{"compound": "O₈RuTi₃", "space_group": "Immm", "method": "r²SCAN", "ΔH_f [eV per atom]": -2.75}